Experimentally, TeO2 (P41212) has a formation enthalpy of -77.69 kcal/mol (298 K). At the MACE-MPA-0 (machine-learned potential) level, paratellurite (tellurium(IV) oxide) shows an E_f of -1.21 eV/atom.
At the rev-vdW-DF2 level, W2S3Te [P2/m] shows an E_f of -0.75 eV/atom.
At the PET-MAD-S 1.6 (machine-learned potential) level, a free-standing 2D crystal of ZrSe3 (zirconium triselenide) [P21/m] (1 layer) (remark: doubtful: it includes the strain energy of another functional's geometry) shows an E_f of -1.23 eV/atom.
At the r²SCAN level, Ti2Pt12ZnGa intermetallic [I4/mmm] shows an E_f of -0.72 eV/atom.
According to PET-MAD-S 1.6+D3(BJ) (machine-learned potential), Ga3CuAsPTe2 [I212121] has an E_f of -0.38 eV/atom.
As measured, ScI3 (R-3) has a formation enthalpy of -531.7 kJ/mol (298 K). At the r2SCAN+D3(BJ)-ATM+SOC level, ScI3 [R-3] shows an E_f of -1.71 eV/atom.
According to HSE06+D3(BJ), TaSeS [Cm] has an E_f of -1.07 eV/atom.
According to GGA-PBEsol, Ti3PdAl2 intermetallic [Cmmm] has an E_f of -0.49 eV/atom.
According to GGA-PBEsol, Ag3Pd3Ca2SrBa3 [C2] has an E_f of -0.39 eV/atom.
According to WC, SnAl4SiTe2 [I-4] has an E_f of -0.09 eV/atom.
According to r²SCAN, Y5Cu4Al intermetallic [P4/mmm] has an E_f of -0.29 eV/atom.
At the GGA-PBEsol level, LuY2Fe6Co3 [R-3m] shows an E_f of -0.10 eV/atom.
According to GGA-PBEsol, RhCo3Pt intermetallic [R3m] has an E_f of 0.07 eV/atom.
According to HSE, HgCd2SSe2 [I-4m2] has an E_f of -0.59 eV/atom.
According to PET-MAD-S 1.6 (machine-learned potential), InSn2Se4 (indium tin selenide) [I-42d] has an E_f of -0.46 eV/atom.
At the HSE level, Fe3RuZn12 [Amm2] (remark: not the ground state; doubtful: it includes the strain energy of another functional's geometry) shows an E_f of 0.01 eV/atom.
According to LDA, a free-standing 2D crystal of Bi2SSeI2 [Pm] (1 layer) (remark: doubtful: it includes the strain energy of another functional's geometry) has an E_f of -0.54 eV/atom.
At the rVV10 level, Mo3W2S4Se6 [Cm] shows an E_f of -0.70 eV/atom.
At the GGA-PBEsol level, CsLiSnCl6 (cesium lithium tin chloride) [P312] shows an E_f of -1.47 eV/atom.
At the r²SCAN level, InGaAl3P5 (indium gallium aluminum phosphide) [Imm2] shows an E_f of -0.62 eV/atom.
According to LDA, MgZrPtAg [F-43m] (remark: doubtful: it includes the strain energy of another functional's geometry) has an E_f of -0.60 eV/atom.
At the SOGGA level, SnGe8C [R3m] (remark: doubtful: it includes the strain energy of another functional's geometry) shows an E_f of 0.32 eV/atom.
At the revTPSS level, Ru2Ni3AlSi4 [Cmmm] (remark: doubtful: it includes the strain energy of another functional's geometry) shows an E_f of -0.61 eV/atom.
According to MACE-MPA-0 (machine-learned potential), Ta3Ni4 [I4/mmm] has an E_f of -0.26 eV/atom.